Simulation summary

crystal  case  theory  remark  EB(Mo 3d5/2) (EF = 0, calibrated to one experimental line) [eV]  Mo 3d5/2 relative binding energy (substrate line set to zero) [eV]
bare Mo(110)  surface Mo atom (bonded to H and 10 Mo; level with the adsorbate-free surface's top heavy atom; one of 2 alike) beside reacted AlH3(NMe3) (split into C3H11AlN (on Mo) and H (on Mo)), coverage 0.89 per nm²  RPBE ΔSCF on r2SCAN+rVV10 geometries  its lab check passed, but had no case like this; other products may be lower  227.71  -0.19